First-principles data

## AlNbN2 (No. 166)
LDA results
volume per atom: 9.2 Å3/atom

## Al6PN2As3 (P31m)
PBE results
volume per atom: 17.9 Å3/atom